Within r2SCAN, TeSeO4 (Cc) is found to have a field gradient Vzz (Te) of -47.7 ×10²¹ V/m², a field gradient's asymmetry (Te) of 0.16, a field gradient Vzz (Se) of -35.7 ×10²¹ V/m² and a field gradient's asymmetry (Se) of 0.05.
AcFeTeO6 (P-31c) was studied in r2SCAN+U, where its field gradient Vzz (O) equals 9.51 ×10²¹ V/m², its field gradient's asymmetry (O) equals 0.37, its quadrupole coupling size (O) equals 5.88 MHz and its highest NQR line (O) equals 1.72 MHz.
C11H10AuCl4N (P-1) was studied in r2SCAN+rVV10, where its field gradient Vzz (N) equals 1.51 ×10²¹ V/m², its field gradient's asymmetry (N) equals 0.85, its quadrupole coupling size (N) equals 0.745 MHz and its highest NQR line (N) equals 0.717 MHz.
Within r2SCAN, Ti2VB2 (Immm) is found to have a field gradient Vzz (Ti) of -1.43 ×10²¹ V/m², a field gradient's asymmetry (Ti) of 0.70, a quadrupole coupling size (Ti) of 8.52 MHz, a highest NQR line (Ti) of 1.73 MHz, a field gradient Vzz (V) of -6.97 ×10²¹ V/m² and a field gradient's asymmetry (V) of 0.50.